First-principles data

PBE0-D3(BJ)//ωB97X-D3(BJ) gives the dissociation of an isolated SiH3O molecule into Si(O)H2 and H⁻ upon capture of a free electron (parent molecule: siloxy radical) (remark: not checked against measurements) a thermochemical threshold at 0 K of 0.78 eV. r2SCAN+rVV10 gives benzoic acid adsorbed on pristine W(110) (1.13 nm² cell) an adsorption-induced dipole moment per cell, positive if its positive end points away from the surface of 0.57 e Å, a work function change upon adsorption of -0.92 eV, a zero-point correction to the adsorption energy, ΔE_ZPE of -0.14 eV and a molar entropy of adsorption (harmonic) at 250 °C and 1 bar of -233 J/(mol K).